Computed values

Within r2SCAN+rVV10, Cs3SnTe3 (space group C2/c) is found to have a formation enthalpy of -1.07 eV per atom.
Within r2SCAN shifted to the HSE06 gap, Lu5Y11O24 (space group P1) is found to have a RI (long-wavelength limit) of 1.90, a high-frequency dielectric constant of 3.60, a n at 589 nm of 1.93, a long-wavelength refractive-index anisotropy of 0.002, an optical birefringence at 589 nm of 0.002 and an Abbe number (νd) of 46.
Ra3USe7 (space group Imm2) was studied in r2SCAN+rVV10 shifted to the HSE06 gap, where its calculated onset energy in excess of the band gap Eg equals 0.18 eV, its optical absorption edge at 10 μm⁻¹ (direct transitions only) equals 3.06 eV, its direct absorption coefficient at 589 nm equals 3.0 per μm and its ideal PCE at 0.5 μm absorber thickness (direct transitions only) equals 18.5 %.
Within DFT-r2SCAN, Ce6Mg23Sb (space group Fm-3m) is found to have an average atomic basin volume of cerium from Bader analysis of 28.8 Å3, an average atomic basin volume of magnesium from Bader analysis of 24.7 Å3 and an average atomic basin volume of antimony from Bader analysis of 41.5 Å3.
LaZn2As2 (space group P-3m1) was studied in DFT-r2SCAN, where its magnitude of the Zn quadrupole coupling constant equals 0.602 MHz, its frequency of the uppermost Zn NQR line equals 0.181 MHz, its principal EFG component Vzz at the As site equals -5.85 ×10²¹ V/m², its η of the EFG at As equals 0.00, its magnitude of the As quadrupole coupling constant equals 44.0 MHz and its frequency of the uppermost As NQR line equals 22.0 MHz.
Within r2SCAN+U shifted to the HSE06 gap, MgInUCl6 (space group P-31c) is found to have an optical absorption edge at 1 μm⁻¹ (direct transitions only) of 3.07 eV, a calculated onset energy in excess of the band gap Eg of 0.02 eV, an optical absorption edge at 10 μm⁻¹ (direct transitions only) of 3.40 eV, a direct absorption coefficient at 589 nm of 0.00 per μm and an ideal PCE at 0.5 μm absorber thickness (direct transitions only) of 3.7 %.
Within r2SCAN+U, MgMnVF6 (space group P42nm) is found to have a Bader partial charge averaged over Mg sites of 1.80 e, a Bader partial charge averaged over Mn sites of 1.66 e, a Bader partial charge averaged over V sites of 1.63 e and a Bader partial charge averaged over F sites of -0.85 e.
Within DFT-r2SCAN, Sc6Co5Al (space group Immm) is found to have a principal EFG component Vzz at the Al site of 0.39 ×10²¹ V/m², a η of the EFG at Al of 0.43, a magnitude of the Al quadrupole coupling constant of 1.38 MHz and a frequency of the uppermost Al NQR line of 0.399 MHz.